At the DD-PBE0 on HSE06 geometries level, the point defect H_i in sapphire (aluminum oxide) (charge 0, spin 1/2, about S6 symmetry, nucleus: O with 4 Al at 1.86 to 1.98 Å and 1 H at 2.03 Å, 2.03 Å from the atom with the most spin, mean of 6 alike) (remark: this charge is never the stable one) shows a ¹⁷O Fermi contact term of -40.6 MHz, an anisotropic part b of the ¹⁷O hyperfine interaction (A∥ = a_iso + 2b) of -9.40 MHz, a ¹⁷O quadrupolar coupling constant C_Q of 2.27 MHz and a spin density integrated over the atom's Voronoi cell of 0.051 electrons.

According to r2SCAN+rVV10, polar orthorhombic Hf0.5Zr0.5O2 whose cation sites are 3.12% La and 3.12% Sc, with 1.56% of the O sites vacant to compensate (fully relaxed at zero stress, one Hf15Zr15LaScO63 special quasirandom structure, uniform switching path that exchanges the polar and spacer layers) (remark: not checked against measurements; another path to the same state is lower) has a ferroelectric switching barrier of 95.3 meV per formula unit.

At the transition-state theory on HSE06-D3(BJ)//r2SCAN+rVV10 level, the reaction Cl* + aniline → NHPh* + HCl on (101) face of α-cristobalite (SiO2) bearing 4.9 chlorine atoms per square nanometer (supercell area 1.63 nm², p_gas = 10 Pa) (remark: r2SCAN+rVV10 missed its lab check on sticking probabilities) shows a log10(net TOF / s⁻¹) at 150 °C, without competing reactions of -9.7, a log10(net TOF / s⁻¹) at 250 °C, without competing reactions of -8.1, a log10(net TOF / s⁻¹) at 350 °C, without competing reactions of -7.0 and a log10(net TOF / s⁻¹) at 450 °C, without competing reactions of -6.2.

According to GGA-PBEsol, Al-doped polar orthorhombic HfO2 (Pca2₁) with Al on 6.25% of cation sites and charge-compensating vacancies on 1.56% of O sites (Hf30Al2O63 SQS (one configuration), (001) film strained biaxially by +1%, collective polarization reversal, anions crossing the cation planes, Pbcm-mediated) (remark: not checked against measurements) has a ferroelectric switching barrier of 166.1 meV per formula unit, an energy of the polarization-reversed state with respect to the starting state, for a fixed dopant arrangement of 12.0 meV per formula unit and a spontaneous polarisation along c, taken as half the switched charge of 73.0 μC/cm2.